Within ωB97M-V/SMD//B3LYP-D4, the process SiCl4 + H2O → HCl + SiCl3(OH) in the aqueous phase (undissociated species, c = 1 mol/L, pure H2O as implicit solvent only) (remark: checked against only a few measurements) is found to have a Gibbs energy of reaction at 25 °C of -26.4 kJ/mol and an electronic energy of reaction of -12.6 kJ/mol.
Within r²SCAN-D4/SMD//B3LYP-D4, the aqueous reaction NH3 + Si(OH)(NHSiH3)3 → SiH3(NH2) + Si(OH)(NH2)(NHSiH3)2 (undissociated molecules at 1 mol/L in pure water, no explicit solvent) (remark: checked against only a few measurements) is found to have a Gibbs energy of reaction at 25 °C of 10.1 kJ/mol.
the process H2O + Si(SiH3)2(OSiH3)2 → Si(OH)(SiH3)(OSiH3)2 + SiH4 in the aqueous phase (undissociated species, c = 1 mol/L, pure H2O as implicit solvent only) was studied in DLPNO-CCSD(T)/CBS//B3LYP-D4 plus ωB97M-V/SMD solvation (remark: checked against only a few measurements), where its Gibbs energy of reaction at 25 °C equals -123.1 kJ/mol.
the process H2O + SiH(SiH3)3 → Si(OH)(SiH3)3 + H2 in the aqueous phase (undissociated species, c = 1 mol/L, pure H2O as implicit solvent only) was studied in LC-ωPBE-D3(BJ)/SMD//B3LYP-D4 (remark: checked against only a few measurements), where its Gibbs energy of reaction at 25 °C equals -30.3 kJ/mol.
Within PBE0-D3(BJ)/SMD//B3LYP-D4, the aqueous-phase reaction between SiF(NHSiH3)3 and H3PO4 giving SiF(NHSiH3)2(OP(O)(OH)2) and SiH3(NH2) (undissociated species, c = 1 mol/L, pure H2O as implicit solvent only) (remark: checked against only a few measurements) is found to have a Gibbs energy of reaction at 25 °C of -25.2 kJ/mol.
Within LC-ωPBE-D3(BJ)/SMD//B3LYP-D4, the aqueous-phase reaction between HCl and Hf(OH)3(OAl(OH)2(H2O)) producing Al(OH)3(H2O) and HfCl(OH)3 (undissociated species, c = 1 mol/L, pure H2O as implicit solvent only) (remark: checked against only a few measurements) is found to have a Gibbs energy of reaction at 25 °C of -26.3 kJ/mol.
the process HOCl + SiH(OSiH3)3 → HCl + Si(OH)(OSiH3)3 in the aqueous phase (undissociated species, c = 1 mol/L, pure H2O as implicit solvent only) was studied in r²SCAN-D4/SMD//B3LYP-D4 (remark: checked against only a few measurements), where its Gibbs energy of reaction at 25 °C equals -359.6 kJ/mol.
Within ωB97M-V/C-PCM//B3LYP-D4, the aqueous reaction NH3 + Sn(OH)3(OSn(OH)3) → Sn(OH)3(NH2) + Sn(OH)4 (undissociated molecules at 1 mol/L in pure water, no explicit solvent) (remark: checked against only a few measurements) is found to have a Gibbs energy of reaction at 25 °C of 13.5 kJ/mol.